{"formula": "I-covered InP(110) at a coverage of 8.2 I atoms/nm², starting from the clean surface", "case": "reaction HI(g) → I(surface) + 1/2 H2(g), periodic surface cell, 1.47 nm² in area", "xc": "HSE06//r2SCAN+rVV10", "remark": "r2SCAN+rVV10 missed its lab check on metals; a rebuilt layer, which a real surface needn't reach", "mean reaction energy (from zero up to this coverage) [eV]": -0.87}
{"formula": "initially bare TiN(100), after adsorbing 8.4 S per nm²", "case": "reaction 1/2 S2(g) → S(surface), 0.71 nm² cell", "xc": "RPBE//r2SCAN+rVV10", "remark": "not checked against measurements; a rebuilt layer, which a real surface needn't reach; the slab may be too thin", "mean reaction energy (from zero up to this coverage) [eV]": -0.81, "mean reaction energy (from 5.6 per nm² up to this coverage) [eV]": -0.51}
{"formula": "(2×1)-reconstructed Ge(100) with one H on every dimer atom after H→Br exchange of 0.8 per nm²", "case": "reaction H(surface) + 1/2 Br2(g) → Br(surface) + 1/2 H2(g), periodic surface cell, 1.28 nm² in area", "xc": "r2SCAN+rVV10", "remark": "this method missed its lab check on metals", "mean reaction energy (from zero up to this coverage) [eV]": -1.42}
{"formula": "hydroxyl-terminated monoclinic-phase ZrO₂(001) carrying 7.5 bridging OH groups per nm², after 0.9 OH groups per nm² were each replaced by one Br", "case": "reaction OH(surface) + 1/2 Br2(g) → Br(surface) + 1/2 O2(g) + 1/2 H2(g), periodic surface cell, 1.07 nm² in area", "xc": "HSE06//r2SCAN+rVV10", "remark": "not checked against measurements", "mean reaction energy (from zero up to this coverage) [eV]": 2.11}
{"formula": "originally adsorbate-free Si(111) in the (2×2) adatom/rest-atom reconstruction, with 3.9 Cl nm⁻² added by adsorption", "case": "reaction 1/2 Cl2(g) → Cl(surface), periodic surface cell, 1.53 nm² in area", "xc": "HSE06//r2SCAN+rVV10", "remark": "r2SCAN+rVV10 missed its lab check on metals", "mean reaction energy (from zero up to this coverage) [eV]": -2.69, "mean reaction energy (from 2.6 per nm² up to this coverage) [eV]": -2.49}
{"formula": "gold (111) surface, bare before adsorption, with 10.3 × 10¹⁴ O atoms/cm² adsorbed", "case": "reaction H2O(g) → O(surface) + H2(g), periodic surface cell, 0.87 nm² in area", "xc": "rev-vdW-DF2//r2SCAN+rVV10", "remark": "r2SCAN+rVV10 missed its lab check; a rebuilt layer, which a real surface needn't reach", "mean reaction energy (from zero up to this coverage) [eV]": 2.25}
{"formula": "fluorinated hexagonal La₂O₃(0001) model with F, restructured, after 0.8 O per nm² were each replaced by 2 F", "case": "reaction O(surface) + 2 HF(g) → 2 F(surface) + H2O(g), periodic surface cell, 1.20 nm² in area", "xc": "rev-vdW-DF2//r2SCAN+rVV10", "remark": "not checked against measurements", "mean reaction energy (from zero up to this coverage) [eV]": -1.62}
{"formula": "silver (111) surface, bare before adsorption, with 1.2 × 10¹⁴ S atoms/cm² adsorbed", "case": "reaction 1/2 S2(g) → S(surface), periodic surface cell, 0.86 nm² in area", "xc": "r2SCAN+rVV10", "remark": "this method missed its lab check", "mean reaction energy (from zero up to this coverage) [eV]": -1.50}
{"formula": "clean amorphous Al₂O₃ surface after O-to-S exchange at 7.2 sites per nm²", "case": "reaction O(surface) + 1/2 S2(g) → S(surface) + 1/2 O2(g), periodic surface cell, 1.11 nm² in area", "xc": "rev-vdW-DF2//r2SCAN+rVV10", "remark": "not checked against measurements; a rebuilt layer, which a real surface needn't reach; one patch of a glass that a learned potential made", "mean reaction energy (from zero up to this coverage) [eV]": 2.26}
{"formula": "initially bare Rh(100), after adsorbing 27.9 F per nm²", "case": "reaction HF(g) → F(surface) + 1/2 H2(g), 1.15 nm² cell", "xc": "r2SCAN+rVV10", "remark": "this method missed its lab check; a rebuilt layer, which a real surface needn't reach; its electronic state is in doubt; r2SCAN+rVV10's magnetism here may be an artefact", "mean reaction energy (from zero up to this coverage) [eV]": 0.35}
{"formula": "GaN(10-10) with OH singly capping each uppermost Ga and H singly capping each uppermost N, 6.1 OH per nm² of which are substituted by Br", "case": "reaction OH(surface) + 1/2 Br2(g) → Br(surface) + 1/2 O2(g) + 1/2 H2(g), periodic surface cell, 0.99 nm² in area", "xc": "RPBE//r2SCAN+rVV10", "remark": "not checked against measurements", "mean reaction energy (from zero up to this coverage) [eV]": 1.64}
{"formula": "α-quartz SiO2(10-10) with 7.6 vicinal silanols per nm², after adsorbing 1.5 HF per nm²", "case": "reaction HF(g) → HF(surface, split or whole), periodic surface cell, 1.31 nm² in area", "xc": "r2SCAN+rVV10", "remark": "not checked against measurements", "mean reaction energy (from zero up to this coverage) [eV]": -0.84, "mean reaction energy (from 0.8 per nm² up to this coverage) [eV]": -0.83}
{"formula": "initially bare Nb(110), after adsorbing 6.5 I per nm²", "case": "reaction I(g) → I(surface), 0.92 nm² cell", "xc": "rev-vdW-DF2//r2SCAN+rVV10", "remark": "r2SCAN+rVV10 missed its lab check", "mean reaction energy (from zero up to this coverage) [eV]": -3.77}
{"formula": "otherwise bare NiSi(010) slab (Pnma, with b the smallest lattice parameter) carrying 28.3 O adatoms per nm²", "case": "reaction 1/2 O2(g) → O(surface), periodic surface cell, 1.13 nm² in area", "xc": "r2SCAN+rVV10", "remark": "not checked against measurements; a rebuilt layer, which a real surface needn't reach; r2SCAN+rVV10's magnetism here may be an artefact; the starting surface has a lower form", "mean reaction energy (from zero up to this coverage) [eV]": -4.01, "mean reaction energy (from 21.3 per nm² up to this coverage) [eV]": -3.93}
{"formula": "surface obtained from bare rutile SnO₂(110) by removing 3.1 O per nm² and incorporating 2 F for every O lost", "case": "reaction O(surface) + 2 HF(g) → 2 F(surface) + H2O(g), periodic surface cell, 1.29 nm² in area", "xc": "(RPA+rSE)@PBEsol//r2SCAN+rVV10", "remark": "not checked against measurements; sensitive to the slab's thickness", "mean reaction energy (from zero up to this coverage) [eV]": -1.80}
{"formula": "initially adsorbate-free p(2×2) buckled-dimer Si₀.₅Ge₀.₅(100), bearing 3.3 adsorbed O atoms per nm²", "case": "reaction O(g) → O(surface), periodic surface cell, 1.23 nm² in area", "xc": "HSE06//r2SCAN+rVV10", "remark": "r2SCAN+rVV10 missed its lab check on metals; a rebuilt layer, which a real surface needn't reach; one random arrangement of the alloy", "mean reaction energy (from zero up to this coverage) [eV]": -6.52}
{"formula": "F-covered ZrN(100) at a coverage of 4.8 F atoms/nm², starting from the clean surface", "case": "reaction F(g) → F(surface), periodic surface cell, 0.84 nm² in area", "xc": "r2SCAN+rVV10", "remark": "not checked against measurements", "mean reaction energy (from zero up to this coverage) [eV]": -6.02}
{"formula": "rearranged form of bare C54-TiSi2(001), after adsorbing 3.8 O per nm²", "case": "reaction 1/2 O2(g) → O(surface), 1.57 nm² cell", "xc": "RPBE//r2SCAN+rVV10", "remark": "not checked against measurements; a rebuilt layer, which a real surface needn't reach", "mean reaction energy (from zero up to this coverage) [eV]": -3.53, "mean reaction energy (from 0.6 per nm² up to this coverage) [eV]": -3.48}
{"formula": "iridium (100) surface, bare before adsorption, with 13.6 × 10¹⁴ Br atoms/cm² adsorbed", "case": "reaction HBr(g) → Br(surface) + 1/2 H2(g), periodic surface cell, 1.18 nm² in area", "xc": "rev-vdW-DF2//r2SCAN+rVV10", "remark": "r2SCAN+rVV10 missed its lab check; a rebuilt layer, which a real surface needn't reach", "mean reaction energy (from zero up to this coverage) [eV]": -0.71}
{"formula": "H-terminated 4H-SiC(000-1) (one H per top C) with 12.2 H per nm² replaced by I", "case": "reaction H(surface) + HI(g) → I(surface) + H2(g), periodic surface cell, 0.98 nm² in area", "xc": "rev-vdW-DF2//r2SCAN+rVV10", "remark": "r2SCAN+rVV10 missed its lab check on metals; a rebuilt layer, which a real surface needn't reach; on the hexagonally stacked one of this polytype's two terraces", "mean reaction energy (from zero up to this coverage) [eV]": 1.58, "mean reaction energy (from 9.2 per nm² up to this coverage) [eV]": 1.71}
{"formula": "initially bare tetragonal SrTiO3(001), SrO-ended, after adsorbing 5.0 HCl per nm²", "case": "reaction HCl(g) → HCl(surface, split or whole), 1.21 nm² cell", "xc": "r2SCAN+rVV10", "remark": "not checked against measurements; a rebuilt layer, which a real surface needn't reach", "mean reaction energy (from zero up to this coverage) [eV]": -2.21, "mean reaction energy (from 2.5 per nm² up to this coverage) [eV]": -1.95}
{"formula": "surface obtained from bare rutile GeO₂(110) by removing 1.9 O per nm² and incorporating 2 Cl for every O lost", "case": "reaction O(surface) + 2 HCl(g) → 2 Cl(surface) + H2O(g), periodic surface cell, 1.07 nm² in area", "xc": "HSE06//r2SCAN+rVV10", "remark": "not checked against measurements; sensitive to the slab's thickness", "mean reaction energy (from zero up to this coverage) [eV]": -0.91, "mean reaction energy (from 0.9 per nm² up to this coverage) [eV]": -0.89}
{"formula": "tungsten (110) surface, bare before adsorption, with 10.6 × 10¹⁴ S atoms/cm² adsorbed", "case": "reaction H2S(g) → S(surface) + H2(g), periodic surface cell, 0.85 nm² in area", "xc": "RPBE//r2SCAN+rVV10", "remark": "r2SCAN+rVV10 missed its lab check", "mean reaction energy (from zero up to this coverage) [eV]": -1.83}
{"formula": "clean bixbyite Y₂O₃(111) with 3.1 O/nm² exchanged for S", "case": "reaction O(surface) + H2S(g) → S(surface) + H2O(g), periodic surface cell, 1.94 nm² in area", "xc": "rev-vdW-DF2//r2SCAN+rVV10", "remark": "not checked against measurements", "mean reaction energy (from zero up to this coverage) [eV]": 0.04, "mean reaction energy (from 1.5 per nm² up to this coverage) [eV]": 0.19}
{"formula": "AlN(0001) with a 3:4 F:top-layer Al ratio, after substitution of 3.0 N nm⁻² by 3 F apiece", "case": "reaction N(surface) + 3 HF(g) → 3 F(surface) + NH3(g), periodic surface cell, 1.00 nm² in area", "xc": "r2SCAN+rVV10", "remark": "not checked against measurements; a rebuilt layer, which a real surface needn't reach; the polar slab has an unscreened field", "mean reaction energy (from zero up to this coverage) [eV]": -4.83, "mean reaction energy (from 2.0 per nm² up to this coverage) [eV]": -5.08}
{"formula": "aluminum (100) surface, bare before adsorption, with 6.3 × 10¹⁴ S atoms/cm² adsorbed", "case": "reaction 1/2 S2(g) → S(surface), periodic surface cell, 1.27 nm² in area", "xc": "rev-vdW-DF2//r2SCAN+rVV10", "remark": "r2SCAN+rVV10 missed its lab check; a rebuilt layer, which a real surface needn't reach", "mean reaction energy (from zero up to this coverage) [eV]": -2.63, "mean reaction energy (from 3.1 per nm² up to this coverage) [eV]": -2.63}
{"formula": "cobalt (0001) surface, bare before adsorption, with 4.8 × 10¹⁴ H atoms/cm² adsorbed", "case": "reaction H(g) → H(surface), periodic surface cell, 0.63 nm² in area", "xc": "rev-vdW-DF2//r2SCAN+rVV10", "remark": "r2SCAN+rVV10 missed its lab check", "mean reaction energy (from zero up to this coverage) [eV]": -2.95}
{"formula": "diamond(111), with one H on each top C atom, after adsorbing 1.1 HCl per nm²", "case": "reaction HCl(g) → HCl(surface, split or whole), 0.88 nm² cell", "xc": "rev-vdW-DF2//r2SCAN+rVV10", "remark": "r2SCAN+rVV10 missed its lab check on metals; a rebuilt layer, which a real surface needn't reach", "mean reaction energy (from zero up to this coverage) [eV]": 2.74}